Computed values

## PoHgSe<sub>2</sub> (C2/m, #12), two-dimensional (2D) nanosheet, thickness of 2 layers
HSE06+D3 results
computed band gap E<sub>g</sub>: 1.29 eV